β-BaZrP$_2$O$_8$; DFT-PBEsol; E$_f$: -2.91 eV per atom
trigonal Zn$_6$S$_5$Se (space group P31m, no. 157); rev-vdW-DF2; E$_f$: -0.88 eV per atom
tetragonal Sb$_3$Se$_2$ (space group I4/mmm, no. 139); r2SCAN+rVV10; E$_f$: 0.18 eV per atom
orthorhombic osmium tetraphosphide (OsP$_4$) (space group C222$_1$, no. 20); PET-OMat-S (machine-learned potential); E$_f$: -0.36 eV per atom
rhombohedral BaAl$_2$TiO$_6$ (space group R$\bar{3}$, no. 148); hybrid DFT (HSE06) (remark: doubtful: it includes the strain energy of another functional's geometry); E$_f$: -3.14 eV per atom
In3Al2Bi2 (space group C2/m); DFT (LDA); E$_f$: 0.08 eV per atom
tetragonal Mg$_2$AgAlTe$_4$ (space group I$\bar{4}$2m, no. 121); DFT (r2SCAN); E$_f$: -0.74 eV per atom
tetragonal AgPtCu (space group P4/nmm, no. 129); DFT-PBEsol; E$_f$: -0.05 eV per atom